DFT results

Q: What does harmonic transition-state theory on r2SCAN+rVV10//rev-vdW-DF2 give for CH₃CH₂OH* → CH₃CHOH* + H*, Rh(111), 2.5 Me-amd nm⁻² precoverage (1.57 nm² cell, Me-amd: N,N'-dimethylacetamidinate) (remark: the same calculation in rev-vdW-DF2 missed its lab check on clean surfaces' barriers; any barrier to entering the layer is left out; the slab's lower magnetic state isn't used)?
A: The log10 of the reaction probability per collision from the gas (300 °C, if the layer doesn't block it) is -1.3.

Q: What does harmonic transition-state theory on RPBE//rev-vdW-DF2 give for the reaction Ir(Me-amd)(CO)2* → Ir(CH3NC(CH3)NCH2)(CO)2* + H* on Ir(111) precovered with 5.6 CO per nm² (1.61 nm² cell, Me-amd: N,N'-dimethylacetamidinate) (remark: any barrier to entering the layer is left out; may be too fast, as any rise to the separated fragments isn't counted)?
A: The log10 of the reaction probability per collision from the gas (300 °C, if the layer doesn't block it) is -26.4.

Task: estimate the harmonic transition-state theory on rev-vdW-DF2 result for BH₃(ads) → BH₂(ads) + H(ads) on Mo(110) at a N(CH₃)₂ precoverage of 4.5 nm⁻² (slab area 1.12 × 10⁻¹⁴ cm² per cell) (remark: this method missed its lab check on clean surfaces' barriers; the layer rearranges into a higher form than its reference, and a lower one may exist; any barrier to entering the layer is left out).
Answer: log10 of the reaction probability per collision from the gas (300 °C, if the layer doesn't block it) 0.0

Task: estimate the harmonic transition-state theory on rev-vdW-DF2 result for the reaction Ru(C6H6)(chd)* → Ru(C6H6)* + chd* on Ru(10-15) precovered with 5.9 NH per nm² (1.69 nm² cell, chd: 1,3-cyclohexadiene) (remark: this method missed its lab check on clean surfaces' barriers; the barrier may be far too high, as the path may not begin at the reactant's lowest pose; the layer rearranges into a higher form than its reference, and a lower one may exist; the search may have missed a lower arrangement of the layer; DFT didn't follow the whole path; may be too fast, as any rise to the separated fragments isn't counted).
Answer: log10 of the reaction probability per collision from the gas (300 °C, if the layer doesn't block it) 0.0